* a single Cu adatom on Ir(111) under 3% of biaxial compression: r2SCAN+rVV10 d_min(adatom–Ir) at the lowest-energy adsorption site 2.49 angstrom, elevation above the unadsorbed surface's outermost atom at the energetically lowest site 1.98 angstrom, Bader charge at the most stable site 0.32 e, absolute value of the Hirshfeld-projected spin moment on the adatom, most stable site 0.00 Bohr magnetons, ΔE(hcp − fcc) 0.037 eV